Calculated properties

corundum (alumina), Cu interstitial (Cu_i), μ_tot(q = 0) = 1 μB, μ_tot(q = -1) = 0 μB, q = 0 in a metastable atomic configuration by HSE06 (remark: one charge is never the lowest (negative U); such values missed their lab check) -> Franck–Condon energy E_FC in final charge state 0, from the ground-state geometry of initial charge state -1 2.31 eV, Franck–Condon energy E_FC in final charge state -1, from the ground-state geometry of initial charge state 0 1.86 eV
bare Cu(100), ordered monolayer of the alkyne C12H5F17 (R-C≡CH → RCC* + ½ H2, R = 1H,1H,2H,2H-perfluorodecyl), 2.63 molecules per nm², 1 per cell by r2SCAN+rVV10 on rev-vdW-DF2 geometries (remark: this kind of calculation missed its lab check; such changes were mostly too negative) -> change in work function after coating (Δφ) 0.14 eV
amorphous Ga2O3, H atom (neighbours Ga at 1.56 Å (which has 3 O); nearest O at 2.51 and 2.71 Å) at an O vacancy holding one H (charge 0; as H on metal; the missing O was bonded to 3 Ga; nearest metals Ga at 1.7 Å, Ga at 2.5 Å, Ga at 2.7 Å, Ga at 3.2 Å and Ga at 3.7 Å) by r2SCAN (remark: not checked against measurements; a learned potential made the glass; this form is never the stable one in HSE06) -> one-third of the trace of the ¹H hyperfine tensor 20.2 MHz, smallest-magnitude eigenvalue of the ¹H hyperfine matrix 17.7 MHz, intermediate-magnitude principal value of the ¹H hyperfine tensor 18.2 MHz, ¹H hyperfine coupling tensor principal component (largest in magnitude) 24.8 MHz
α-cristobalite SiO2(101) with 4.9 single silanols per nm², reaction O-H* + WCl6 → O-WCl5* + HCl (first ligand exchange), 1.63 nm² cell by transition-state theory on HSE06-D3(BJ)//r2SCAN+rVV10 with a ωB97M-V cluster correction (remark: r2SCAN+rVV10 missed its lab check on barriers; a lower path may exist; this method's largest rise lies between other states) -> decadic logarithm of the rate of passage over the barrier (s⁻¹ per empty site) starting from gas at 1 Torr and 100 °C -0.5, decadic logarithm of the rate of passage over the barrier (s⁻¹ per empty site) starting from gas at 1 Torr and 200 °C -0.3, decadic logarithm of the rate of passage over the barrier (s⁻¹ per empty site) starting from gas at 1 Torr and 300 °C -0.2, decadic logarithm of the rate of passage over the barrier (s⁻¹ per empty site) starting from gas at 1 Torr and 400 °C -0.1, log_10 k(100 °C) for barrier crossing by the adsorbed reactant (k in s⁻¹) 3.4, log_10 k(200 °C) for barrier crossing by the adsorbed reactant (k in s⁻¹) 5.1
hexagonal lanthanum oxide in P-3m1, Hf–vacancy defect pair (Hf_La–V_O), charge 0, spin 1/2, on the O site with 4 La at a mean 2.39 Å, about Cs symmetry, nucleus: La with 7 O at 2.36 to 2.70 Å, 3.76 Å from the atom with the most spin by HSE06 (remark: this charge is never the stable one) -> spin-up minus spin-down electron count in the atom's Voronoi cell 0.018 electrons, local p-channel spin population (PAW-sphere projection) 0.001 electrons, atomic d spin population ρ_d (PAW sphere) 0.005 electrons, atomic f spin population ρ_f (PAW sphere) 0.003 electrons
Ir(CH3NC(CH3)NCH2)(CO)2 adsorbed on Ir(111) precovered with 6.2 CN per nm², surface cell area 1.61 nm² by RPBE//rev-vdW-DF2 (remark: the same calculation in rev-vdW-DF2 missed its lab check on clean surfaces; the layer rearranges into a higher form than its reference, and a lower one may exist; the search may have missed a lower arrangement of the layer) -> energy of formation from Ir(s), CH4(g), NH3(g), H2O(g) and H2(g) 9.70 eV
gaseous Sn(OEt)4, name: tetraethoxotin by binary-encounter-Bethe (BEB) theory on Hartree-Fock orbitals with an ωB97M-V threshold (remark: not checked against measurements) -> peak position of the electron-impact ionization cross section 82 eV
Al7N8Sc in Cm, Al-site Na (Na_Al), atomically ordered alloy, substitution at the 2a Wyckoff site, 4 neighbouring N atoms, average site–N distance 1.91 Å by DD-RSH-CAM (remark: this charge state isn't settled) -> nearest-neighbor Na-N distance (charge state +1) 2.23 angstrom, Δr(Na) from the lattice site, q = +1 0.09 angstrom, nearest-neighbor Na-N distance (charge state 0) 2.21 angstrom, Δr(Na) from the lattice site, q = 0 0.08 angstrom
silicon-I, Au–Ga defect pair (Au_Si–Ga_Si), charge -1, spin 1/2, about Cs symmetry, nucleus: Si with 3 Si at 2.32 to 2.37 Å and 1 Au at 2.39 Å, with the most spin, mean of 2 alike by PBEsol on HSE06 geometries (remark: the isotropic part lacks core polarization) -> isotropic hyperfine constant a(²⁹Si) -73.8 MHz, anisotropic HF interaction constant b for ²⁹Si (defined by A∥ = a + 2b) -17.7 MHz
amorphous InGaZnO4 (a-InGaZnO4), In atom (with a share of the trapped electrons; neighbours O at 2.16, 2.17, 2.24, 2.26 and 2.57 Å; nearest metal In at 2.80 Å; 1.91 Å from the defect) at an O vacancy with one H 2.3 Å away (charge -1; as H on metal; the missing O was bonded to 3 In and 1 Ga; the metals nearest to the vacant site are In at 1.9 Å, In at 1.9 Å, Ga at 2.1 Å, In at 2.6 Å and Ga at 3.6 Å) by r2SCAN (remark: such values missed their lab check, which had only other elements; a learned potential made the glass; it may ionize in a larger cell; metals trap two of the electrons, and in HSE06 such forms are almost never as stable as charge +1) -> C_Q(¹¹⁵In) -219 MHz, electric field gradient asymmetry parameter 0.32
gaseous Ge(hmds)(OH)⁺, doublet, cation of: (bis(trimethylsilyl)amido)(hydroxo)germanium by ωB97X-D3(BJ) -> zero-point vibrational energy 6.626 eV
Cp2MoH2_ads → CpMoH2_ads + Cp_ads on Mo(321) precovered with 10.8 nm⁻² of H, surface cell area 1.67 nm² by optB88-vdW//rev-vdW-DF2 (remark: the same calculation in rev-vdW-DF2 missed its lab check on clean surfaces' barriers) -> energy of the activated complex relative to the reactant in the gas phase -2.66 eV, TS energy shift, covered minus clean surface, gas-referenced 1.68 eV